{"formula": "MoCuAl2", "sg": "P4/mmm", "case": "+2.4% biaxial strain in the (100) plane", "xc": "OFR2", "calculated band-gap energy [eV]": 0.00}
{"formula": "Fe3SiTe2", "sg": "P63/mmc", "xc": "rVV10", "K_0 [GPa]": 49}